When Ba2TiMnSe6 (space group P-3m1) (+1.5% biaxial strain in the (0001) plane) is calculated with r²SCAN+SOC (remark: not the ground state), the electronic DOS in a window of about ±0.2 eV centered on the Fermi energy is 0.221 states/eV per atom, the largest local spin magnetic moment μ_spin is 3.284 μB and the magnitude of the largest atomic orbital magnetic moment is 0.028 μB.
We ran mBEEF on As₂BrO₄Sm (space group P4/mmm) and found that its electronic DOS in a window of about ±0.2 eV centered on the Fermi energy is 0.535 states/eV per atom, its spin polarization around the Fermi energy is 99.33 % and its largest local spin magnetic moment μ_spin is 5.040 μB.
When Al₅PtTi (space group P4/mmm) is calculated with SG4, the electronic DOS in a window of about ±0.2 eV centered on the Fermi energy is 0.488 states/eV per atom.
When LaY2In (space group P4/mmm) is calculated with DFT (r2SCAN), the electronic DOS in a window of about ±0.2 eV centered on the Fermi energy is 0.966 states/eV per atom, the average v_F is 3.107 10⁵ m/s, the isotropically averaged Drude plasma energy is 3.537 eV, the in-plane Drude plasma frequency is 3.766 eV, the intraband plasma energy for polarisation parallel to the c axis is 3.027 eV and the orientation-averaged ρλ product is 15.57 10⁻¹⁶ Ω m².
We ran LDA+SOC on AlCo₂IrPt₂ (space group P4mm) (on the lattice of Co2Pt2NiAl) and found that its electronic DOS in a window of about ±0.2 eV centered on the Fermi energy is 1.101 states/eV per atom, its largest local spin magnetic moment μ_spin is 1.683 μB and its magnitude of the largest atomic orbital magnetic moment is 0.075 μB.
When As₂GaIn₂Sb (space group P3m1) is calculated with optB86b-vdW, the electronic DOS in a window of about ±0.2 eV centered on the Fermi energy is 0.071 states/eV per atom.
We ran DFT (r2SCAN) on rock-salt HgS (space group Fm-3m) and found that its electronic DOS in a window of about ±0.2 eV centered on the Fermi energy is 0.431 states/eV per atom and its average v_F is 5.233 10⁵ m/s.
We ran MS2 on PdPt₂Y (space group P4/mmm) and found that its electronic DOS in a window of about ±0.2 eV centered on the Fermi energy is 0.733 states/eV per atom and its average v_F is 3.780 10⁵ m/s.